Computed values

With DFT-PBEsol, we obtain for a neutral Li interstitial (Li_i) in In5GaAs5Sb [Cm, monoclinic] (36-site supercell, all Δμ = 0 relative to the elemental phases) (remark: doubtful) a formation energy E_f of -0.43 eV. Calculations on the neutral O self-interstitial (O_i) in Sr2OsO6 [P-3, trigonal] (27-site supercell, all Δμ = 0 relative to the elemental phases) with DFT-r2SCAN yield a formation energy E_f of 1.38 eV. With DFT-PBEsol, we obtain for a neutral missing Sb atom (VSb) in Sc4GaC2Sb [P-6m2, hexagonal] (32-site supercell, all Δμ = 0 relative to the elemental phases) a formation energy E_f of 1.64 eV. With DFT-PBEsol, we obtain for a neutral S vacancy (site 2 of 3) in a sheet of V2Sn2S3Se5 (36-atom cell, from the pure elements) a formation energy E_f of 1.83 eV.